Simulation summary

crystal & space group & case & method & result \\
\hline
SnSi$_4$C$_3$Ge$_2$ & Imm2, no. 44 & -0.5% biaxial strain in the (100) plane & rev-vdW-DF2 & density of states N(E) averaged over approximately E$_F$ ± 0.2 eV 0.175 states/eV per atom; energy relative to the unstrained structure 0.335 meV atom⁻¹; mean in-plane normal stress in the tension-positive convention -0.639 GPa \\
Sc$_4$NiPt$_3$Cu$_4$Sn$_4$ & P-43m, no. 215 & +2% biaxial strain in the (001) plane & r2SCAN & density of states N(E) averaged over approximately E$_F$ ± 0.4 eV 0.329 states/eV per atom; mean in-plane normal stress in the tension-positive convention 0.880 GPa \\